First-principles data

| Compound | Space group | System | Method | Result |
|---|---|---|---|---|
| LaIr2Be2 | I4/mmm | - | r2SCAN meta-GGA | net magnetic moment 0.00 μB per atom |
| BeFeSiO4 | R3 | - | r²SCAN+U, quasi-harmonic to first order | mean linear thermal expansion at 300 K by r2SCAN+U 2.3 10⁻⁶/K; mean linear thermal expansion from 300 to 1000 K by r2SCAN+U 4.2 10⁻⁶/K; mean Grüneisen parameter at 300 K by r2SCAN+U 0.42; thermal pressure coefficient at 300 K by r2SCAN+U 1.03 MPa/K |
| ZnMgO2 | R-3m | temperature: 300 | Boltzmann equation in PET-MAD, on a structure that the potential relaxed and DFT didn't | mean lattice thermal conductivity at 300 K by the Boltzmann equation in a learned potential 11.79 W/(m K); lattice thermal conductivity in its best direction at 300 K by the Boltzmann equation in a learned potential 12.54 W/(m K); lattice thermal conductivity in its worst direction at 300 K by the Boltzmann equation in a learned potential 10.28 W/(m K); ratio of the best direction's lattice thermal conductivity to the worst's at 300 K by the Boltzmann equation in a learned potential 1.22; mean lattice thermal conductivity with one isotope of each element at 300 K by the Boltzmann equation in a learned potential 12.08 W/(m K); mean width of the phonons, as a share of their frequency, at 300 K by the Boltzmann equation in a learned potential 2.85 % |
| Ag7Cd3Ga9Te20 | R3 | - | r²SCAN+rVV10 | net magnetic moment 0.00 μB per atom |